We ran HSE06 on the (110) surface of Sn2HgS3 (space group I4/mmm) (11.5 Å film) (remark: doubtful: it includes the strain energy of another functional's geometry) and found that its surface energy is -0.13 J m⁻².